{"compound": "TiSi2", "space_group": "Fddd, No. 70", "system": "C54 structure, axes b < a < c, in biaxial tension in (100), equal strains in the plane, free along its normal", "method": "DFT (r2SCAN)", "remark": "past the first instability in r2SCAN", "separation of the titanium–silicon neighbours most extended by the load when biaxially strained by 10% [angstrom]": 2.782, "separation of the titanium–silicon neighbours most extended by the load when biaxially strained by 12% [angstrom]": 2.830, "separation of the titanium–silicon neighbours most extended by the load when biaxially strained by 14% [angstrom]": 2.876, "separation of the titanium–silicon neighbours most extended by the load when biaxially strained by 16% [angstrom]": 2.919}